Calculated properties

r2SCAN predicts that Re<sub>2</sub>MoTa (Fm-3m) has a net magnetic moment μ of 0.0 μB per atom.
r²SCAN+rVV10 gives CuSb<sub>2</sub> (Fm-3m) a cell volume per atom of 23 A^3/atom.